Ba$_{2}$CaNiPd (C2/m, monoclinic)
functional: r²SCAN
magnetic moment per atom: 0.02 μB/atom

Cs2BrCl5 (P21/c)
functional: HSE06
magnetic moment per atom: 0.00 μB/atom

hexagonal B$_{2}$Hf
functional: r²SCAN
magnetic moment per atom: 0.00 μB/atom

BaCd$_{2}$Mg$_{3}$ (P6/mmm, hexagonal)
functional: r²SCAN
magnetic moment per atom: 0.00 μB/atom